| compound | space group | functional | remark | isotropic aggregate VS [km s⁻¹] | Debye temperature from elastic constants [K] |
|---|---|---|---|---|---|
| Cs₂RbAg₃As₂ | R3̄m, #166 | PBEsol | - | 1.082 | 115.2 |
| Cu₄Zn₂Sn₂SeS₃Te₄ | Cm, #8 | PET-MAD-S 1.6 (machine-learned potential) | - | 2.082 | 238.9 |
| TiWCo5RuAl4 | Pmmm | PET-OMat-S (machine-learned potential) | - | 3.061 | 437.1 |
| Na₄Ag₂ICl₅ | C2/m, #12 | PBEsol | - | 1.799 | 212.0 |
| ZnCd₃Sn₄As₆Sb₂ | P1, #1 | PET-MAD-S 1.6+D3(BJ) (machine-learned potential) | - | 2.022 | 220.2 |
| Rh₄Ni₃Ge | I4/mmm, #139 | PBEsol | - | 2.836 | 409.3 |
| Ba₄Si₂SeS₇ | P1, #1 | MACE-MPA-0 (machine-learned potential) | - | 1.929 | 209.8 |
| CsK2Cr3Te6 | C2/m | MACE-MPA-0 (machine-learned potential) | - | 1.956 | 204.7 |
| Cd₂ZnHgSe₂Te₂ | Cm, #8 | MACE-MPA-0+D3(BJ) (machine-learned potential) | - | 1.412 | 151.6 |
| Mn₂Zr₂CGe₂ | I4/mmm, #139 | PBEsol | - | 3.737 | 511.6 |
| Cu₂InSb | Pmc2₁, #26 | r²SCAN | doubtful: it relaxed to a cell whose proportions differ from the given one's by over 8% | 1.396 | 175.5 |
| Sc₁₀FeRu | P1̄, #2 | PET-OMat-S (machine-learned potential) | - | 2.756 | 327.1 |
| Sn₂Ge₄Te₅S | Pm, #6 | MACE-MPA-0 (machine-learned potential) | - | 1.230 | 130.4 |
| Y₄TeSSe₄ | Cm, #8 | PET-MAD-S 1.6 (machine-learned potential) | - | 2.474 | 264.4 |
| TaNiPdAu | F222, #22 | r²SCAN | - | 2.040 | 278.6 |
| ZrSiGe | Pm, #6 | PBEsol | - | 3.818 | 488.4 |
| K₂Li₂SnTe₄ | Fmm2, #42 | PBEsol | - | 1.578 | 166.7 |
| MgIn₂Y₃Zn₃ | Amm2, #38 | PET-OMAD-S (machine-learned potential) | - | 2.478 | 294.5 |
| Ag₆Cu₃AlIn₂ | C2/m, #12 | MACE-MPA-0 (machine-learned potential) | - | 1.548 | 202.9 |
| HfZrSn2S8 | C2/m | PET-MAD-S 1.6+D3(BJ) (machine-learned potential) | - | 2.468 | 286.2 |
| KNa₃Ag₂SbBi | Pm, #6 | SevenNet-l3i5 (machine-learned potential) | - | 1.338 | 144.3 |
| Cs₄IrS₄ | C2/m, #12 | r²SCAN | not the ground state | 1.296 | 130.7 |
| Cs6Sn2Bi5Sb | P1 | PET-MAD-S 1.6 (machine-learned potential) | - | 1.225 | 111.5 |
| BaTiAsPO₈ | P3, #143 | SevenNet-l3i5 (machine-learned potential) | - | 2.616 | 352.7 |
| SrO3 | Aea2 | PBEsol | - | 2.133 | 296.3 |
| HfTaSb2 | P21 | r²SCAN | - | 2.347 | 283.1 |
| Ag₅CuAu₂ | Pmm2, #25 | EAM (force field) | - | 1.668 | 220.2 |
| LaY₃Ru₄Pb₄Si₄ | Cm, #8 | PET-OMat-S (machine-learned potential) | - | 2.051 | 245.5 |
| Ni₄AgAuSn₈ | C2/m, #12 | MACE-MPA-0 (machine-learned potential) | - | 1.978 | 240.6 |
| SrCa₃AgPd₃ | Pmm2, #25 | MACE-MPA-0 (machine-learned potential) | - | 1.827 | 211.7 |
| ZrAlNb₂C₃ | Cm, #8 | r²SCAN | - | 4.118 | 582.3 |
| La₈Te₃S₉ | C2, #5 | PET-OMat-S+D3(BJ) (machine-learned potential) | - | 1.905 | 199.4 |